According to harmonic transition-state theory on optB88-vdW//rev-vdW-DF2, the reaction CH2C(C)CC(CH)CH2* + O* → CH2C(C)CC(CH)CH* + OH* on the Ru(10-15) surface (remark: the same calculation in rev-vdW-DF2 missed its lab check on barriers) has a log10 of the forward rate constant in s⁻¹ (200 °C, per site at unit coverages) of -5.1, a log10 of the forward rate constant in s⁻¹ (300 °C, per site at unit coverages) of -1.9, a log10 of the forward rate constant in s⁻¹ (400 °C, per site at unit coverages) of 0.3 and a log10 of the backward rate constant in s⁻¹ (300 °C, per site at unit coverages) of 5.0. According to harmonic transition-state theory on RPBE//rev-vdW-DF2, the reaction Al(CH3)3Cl* + TaCl4* → Al(CH3)2Cl* + Ta(CH3)Cl4* on Al-terminated Al3Ta(110) (remark: the program warned about an electronic state) has a log10 of the forward rate constant in s⁻¹ (200 °C, per site at unit coverages) of -3.6, a log10 of the forward rate constant in s⁻¹ (300 °C, per site at unit coverages) of -0.9 and a log10 of the forward rate constant in s⁻¹ (400 °C, per site at unit coverages) of 1.0. According to harmonic transition-state theory on r²SCAN+rVV10//rev-vdW-DF2, the elementary step Si2H6(ads) + Br(ads) → SiH3SiH2(ads) + HBr(ads) on C54-TiSi2(111) with Si termination (remark: the same calculation in rev-vdW-DF2 missed its lab check on barriers) has a log10 of the forward rate constant in s⁻¹ (200 °C, per site at unit coverages) of 1.6, a log10 of the forward rate constant in s⁻¹ (300 °C, per site at unit coverages) of 3.6, a log10 of the forward rate constant in s⁻¹ (400 °C, per site at unit coverages) of 4.9 and a log10 of the backward rate constant in s⁻¹ (300 °C, per site at unit coverages) of 10.9. According to harmonic transition-state theory on rev-vdW-DF2, scission of surface-bound Al(CH3)F2 into surface-bound AlF2 and CH3 on W(110) (remark: this method missed its lab check on barriers; no saddle, as the path falls straight to the products) has a log10 of the forward rate constant in s⁻¹ (200 °C) of 13.0, a log10 of the forward rate constant in s⁻¹ (300 °C) of 13.0, a log10 of the forward rate constant in s⁻¹ (400 °C) of 12.9, a log10 of the backward rate constant in s⁻¹ (300 °C, per site at unit coverages) of 9.6 and a log10 of the reaction probability per collision from the gas (300 °C) of 0.0. At the harmonic transition-state theory on r²SCAN+rVV10//rev-vdW-DF2 level, the dissociation of adsorbed SiH3N(CH3)2 into adsorbed SiH2N(CH3)2 and H on Mo(110) (remark: the same calculation in rev-vdW-DF2 missed its lab check on barriers; it probably has a faster way to split) shows a log10 of the forward rate constant in s⁻¹ (200 °C) of 12.9, a log10 of the forward rate constant in s⁻¹ (300 °C) of 12.9, a log10 of the forward rate constant in s⁻¹ (400 °C) of 13.0, a log10 of the backward rate constant in s⁻¹ (300 °C, per site at unit coverages) of 9.8 and a log10 of the reaction probability per collision from the gas (300 °C) of 0.0. According to harmonic transition-state theory on r²SCAN+rVV10//rev-vdW-DF2, the SiClF* → SiF* + Cl* step on the Si-terminated IrSi(011) slab (axes b < a < c) (remark: the same calculation in rev-vdW-DF2 missed its lab check on barriers) has a log10 of the forward rate constant in s⁻¹ (200 °C) of 7.5, a log10 of the forward rate constant in s⁻¹ (300 °C) of 8.5, a log10 of the forward rate constant in s⁻¹ (400 °C) of 9.1 and a log10 of the backward rate constant in s⁻¹ (300 °C, per site at unit coverages) of 8.8. At the harmonic transition-state theory on rev-vdW-DF2 level, the dissociation of adsorbed CH2OH into adsorbed HCHO and H on Rh(111) (remark: this method missed its lab check on barriers) shows a log10 of the forward rate constant in s⁻¹ (200 °C) of 7.4, a log10 of the forward rate constant in s⁻¹ (300 °C) of 8.4, a log10 of the forward rate constant in s⁻¹ (400 °C) of 9.1 and a log10 of the backward rate constant in s⁻¹ (300 °C, per site at unit coverages) of 5.7. At the harmonic transition-state theory on r²SCAN+rVV10//rev-vdW-DF2 level, the decomposition of chemisorbed or physisorbed AlFI to surface-bound AlI and F on Al/Ir-terminated IrAl(110) (remark: the same calculation in rev-vdW-DF2 missed its lab check on barriers) shows a log10 of the forward rate constant in s⁻¹ (200 °C) of 0.7, a log10 of the forward rate constant in s⁻¹ (300 °C) of 2.7, a log10 of the forward rate constant in s⁻¹ (400 °C) of 4.1 and a log10 of the backward rate constant in s⁻¹ (300 °C, per site at unit coverages) of 11.5. At the harmonic transition-state theory on rev-vdW-DF2 level, the reaction Ni(CH3N(CH3)CH2C(CH3)O)(dmap)* → Ni(dmap)* + CH3N(CH3)CH2C(CH3)O* on Ni/Si-terminated NiSi(111) (dmap: 1-dimethylamino-2-propoxide) (remark: this method missed its lab check on barriers; the saddle has no imaginary mode on a rigid slab; the surface itself rearranges; further bonds break past the saddle) shows a log10 of the forward rate constant in s⁻¹ (200 °C) of 9.9, a log10 of the forward rate constant in s⁻¹ (300 °C) of 10.5, a log10 of the forward rate constant in s⁻¹ (400 °C) of 11.0 and a log10 of the backward rate constant in s⁻¹ (300 °C, per site at unit coverages) of -5.5. According to harmonic transition-state theory on r²SCAN+rVV10//rev-vdW-DF2, the reaction Ta(NH2)F4* + H* → Ta(NH2)F3* + HF* on N-terminated ε-TaN(10-11) (remark: the same calculation in rev-vdW-DF2 missed its lab check on barriers; a reactant or product has no intact minimum) has a log10 of the forward rate constant in s⁻¹ (200 °C, per site at unit coverages) of -14.0, a log10 of the forward rate constant in s⁻¹ (300 °C, per site at unit coverages) of -9.2 and a log10 of the forward rate constant in s⁻¹ (400 °C, per site at unit coverages) of -5.9. At the harmonic transition-state theory on RPBE//rev-vdW-DF2 level, the reaction AlH(acac)* → Al(acac)* + H* on Al/Ni-terminated NiAl(110) (acac: acetylacetonate) shows a log10 of the forward rate constant in s⁻¹ (200 °C) of 12.0, a log10 of the forward rate constant in s⁻¹ (300 °C) of 12.2, a log10 of the forward rate constant in s⁻¹ (400 °C) of 12.4 and a log10 of the backward rate constant in s⁻¹ (300 °C, per site at unit coverages) of 11.2. According to harmonic transition-state theory on rev-vdW-DF2, the AlH(CH3)2I* + Cu* -> AlH(CH3)I* + Cu(CH3)* step on the Al-terminated θ-CuAl2(001) slab (remark: this method missed its lab check on barriers; the surface itself rearranges; the saddle is only one stage's, and another may be higher; DFT didn't follow the whole path) has a log10 of the forward rate constant in s⁻¹ (200 °C, per site at unit coverages) of 6.4, a log10 of the forward rate constant in s⁻¹ (300 °C, per site at unit coverages) of 7.4 and a log10 of the forward rate constant in s⁻¹ (400 °C, per site at unit coverages) of 8.1. According to harmonic transition-state theory on rev-vdW-DF2, scission of surface-bound CH2CNC into surface-bound CH2C and CN on Ir(111) (remark: this method missed its lab check on barriers) has a log10 of the forward rate constant in s⁻¹ (200 °C) of 7.0, a log10 of the forward rate constant in s⁻¹ (300 °C) of 8.2, a log10 of the forward rate constant in s⁻¹ (400 °C) of 9.0 and a log10 of the backward rate constant in s⁻¹ (300 °C, per site at unit coverages) of 3.2. According to harmonic transition-state theory on optB88-vdW//rev-vdW-DF2, the reaction Mo(CO)* → Mo* + CO* on Mo/N-terminated β-Mo2N(001) (remark: the same calculation in rev-vdW-DF2 missed its lab check on barriers; an earlier saddle may be higher) has a log10 of the forward rate constant in s⁻¹ (200 °C) of 8.6, a log10 of the forward rate constant in s⁻¹ (300 °C) of 9.4, a log10 of the forward rate constant in s⁻¹ (400 °C) of 10.0 and a log10 of the backward rate constant in s⁻¹ (300 °C, per site at unit coverages) of 10.1. According to harmonic transition-state theory on optB88-vdW//rev-vdW-DF2, the reaction Al(CH3CH(CH2)CH3)(N(CH3)2)* → Al(CH3CH(CH2)CH3)* + N(CH3)2* on Al-terminated Al3Ti(110) (remark: the same calculation in rev-vdW-DF2 missed its lab check on barriers) has a log10 of the forward rate constant in s⁻¹ (200 °C) of 4.6, a log10 of the forward rate constant in s⁻¹ (300 °C) of 6.1, a log10 of the forward rate constant in s⁻¹ (400 °C) of 7.2 and a log10 of the backward rate constant in s⁻¹ (300 °C, per site at unit coverages) of 8.4. According to harmonic transition-state theory on optB88-vdW//rev-vdW-DF2, the reaction Al(C2H5)(acac)* → Al(C2H5)* + acac* on Al/Rh-terminated RhAl(110) (acac: acetylacetonate) (remark: the same calculation in rev-vdW-DF2 missed its lab check on barriers; the surface itself rearranges; DFT didn't follow the whole path) has a log10 of the forward rate constant in s⁻¹ (200 °C) of 1.8, a log10 of the forward rate constant in s⁻¹ (300 °C) of 3.9, a log10 of the forward rate constant in s⁻¹ (400 °C) of 5.3 and a log10 of the backward rate constant in s⁻¹ (300 °C, per site at unit coverages) of 10.6. According to harmonic transition-state theory on rev-vdW-DF2, the decomposition of adsorbed BHOC(CF3)(CHC(CF3)(O)) to adsorbed hfac and BH on Cu(111) (hfac: hexafluoroacetylacetonate) (remark: this method missed its lab check on barriers) has a log10 of the forward rate constant in s⁻¹ (200 °C) of 1.6, a log10 of the forward rate constant in s⁻¹ (300 °C) of 3.8, a log10 of the forward rate constant in s⁻¹ (400 °C) of 5.3 and a log10 of the backward rate constant in s⁻¹ (300 °C, per site at unit coverages) of 9.9. According to harmonic transition-state theory on RPBE//rev-vdW-DF2, the reaction O2* → 2 O* on Mo/Si-terminated tetragonal MoSi2(110) (remark: it probably has a faster way to split; the saddle is mainly another motion than the bond's breaking) has a log10 of the forward rate constant in s⁻¹ (200 °C) of 11.1, a log10 of the forward rate constant in s⁻¹ (300 °C) of 11.4, a log10 of the forward rate constant in s⁻¹ (400 °C) of 11.6, a log10 of the backward rate constant in s⁻¹ (300 °C, per site at unit coverages) of -22.4 and a log10 of the reaction probability per collision from the gas (300 °C) of 0.0. At the harmonic transition-state theory on RPBE//rev-vdW-DF2 level, SiF2CH3* → CH3* + SiF2* on Si-terminated RhSi(011) (MnP type, lattice parameters b < a < c) shows a log10 of the forward rate constant in s⁻¹ (200 °C) of 6.2, a log10 of the forward rate constant in s⁻¹ (300 °C) of 7.3, a log10 of the forward rate constant in s⁻¹ (400 °C) of 8.1 and a log10 of the backward rate constant in s⁻¹ (300 °C, per site at unit coverages) of 2.3. According to harmonic transition-state theory on RPBE//rev-vdW-DF2, the reaction TiF4* + Al* → TiF3* + AlF* on Al-terminated γ-TiAl(110) (remark: the saddle is only one stage's, and another may be higher; DFT didn't follow the whole path) has a log10 of the forward rate constant in s⁻¹ (200 °C, per site at unit coverages) of 7.6, a log10 of the forward rate constant in s⁻¹ (300 °C, per site at unit coverages) of 8.5 and a log10 of the forward rate constant in s⁻¹ (400 °C, per site at unit coverages) of 9.2. According to harmonic transition-state theory on optB88-vdW//rev-vdW-DF2, the reaction SiH* → H* + Si* on Si-terminated ZrSi2(021) (axes c < a < b) (remark: the same calculation in rev-vdW-DF2 missed its lab check on barriers) has a log10 of the forward rate constant in s⁻¹ (200 °C) of 8.2, a log10 of the forward rate constant in s⁻¹ (300 °C) of 9.1, a log10 of the forward rate constant in s⁻¹ (400 °C) of 9.7 and a log10 of the backward rate constant in s⁻¹ (300 °C, per site at unit coverages) of 7.0. At the harmonic transition-state theory on rev-vdW-DF2 level, the reaction CH2OH* → HCHO* + H* on Si-terminated NiSi2(111) (remark: this method missed its lab check on barriers) shows a log10 of the forward rate constant in s⁻¹ (200 °C) of 3.6, a log10 of the forward rate constant in s⁻¹ (300 °C) of 5.0, a log10 of the forward rate constant in s⁻¹ (400 °C) of 6.0 and a log10 of the backward rate constant in s⁻¹ (300 °C, per site at unit coverages) of 2.9. At the harmonic transition-state theory on RPBE//rev-vdW-DF2 level, the reaction C2H5* → C2H4* + H* on Al/Sc-terminated Al3Sc(111) shows a log10 of the forward rate constant in s⁻¹ (200 °C) of 6.6, a log10 of the forward rate constant in s⁻¹ (300 °C) of 7.9, a log10 of the forward rate constant in s⁻¹ (400 °C) of 8.8 and a log10 of the backward rate constant in s⁻¹ (300 °C, per site at unit coverages) of 8.5. According to harmonic transition-state theory on optB88-vdW//rev-vdW-DF2, cyclo[CCHCHCHCH](ads) → cyclo[CCCHCHCH](ads) + H(ads) over Si-terminated TaSi2 (10-12) (remark: the same calculation in rev-vdW-DF2 missed its lab check on barriers) has a log10 of the forward rate constant in s⁻¹ (200 °C) of 4.0, a log10 of the forward rate constant in s⁻¹ (300 °C) of 5.6 and a log10 of the forward rate constant in s⁻¹ (400 °C) of 6.7.